First-principles data

Compound  Symmetry  System  Method  Formation energy per atom [eV atom⁻¹]
Sn3S4Se2  Cm  2D sheet, 1-layer slab  PBE+D3(BJ)  -0.4
lanthanum niobium oxide LaNbO4  I41/a  -  MACE-MPA-0 (machine-learned potential)  -3.3